First-principles data

Compound; System; Theory; Remark; Infrared band strength per cell for out-of-plane polarisation [km/mol]
amorphous SiO2 with 4.1 OH per nm²; "band of the rock of CH2 bonded to C and Si (mixed with the rock of CH3 bonded to C; one mode per cell) at the reacting site after the step O-H* + Si(nPr)Cl3 → O-Si(nPr)Cl2* + HCl, 1.5 nm² cell"; rev-vdW-DF2; "not checked against measurements; one small patch, and a learned potential made the glass; the product may have lower forms"; 0.3
hydrogen-terminated silicon (110) with one hydrogen atom on every surface atom; band of the antisymmetric Hf-Cl stretch of Cl bonded to Hf (2 modes per cell) at the reacting site after the step Si-H* + HfCl4 → Si-HfCl3* + HCl, 1.3 nm² supercell; rev-vdW-DF2; "not checked against measurements; the product may have lower forms"; 1.8